Computed values

formula  space group  theory  undoped Seebeck coefficient α at 300 K (scattering rate ∝ DOS) [μV K⁻¹]  undoped Seebeck coefficient α at 600 K (scattering rate ∝ DOS) [μV K⁻¹]  undoped Seebeck coefficient α at 900 K (scattering rate ∝ DOS) [μV K⁻¹]
GeSe  R-3m, rhombohedral  HSE06 + SOC  35  81  82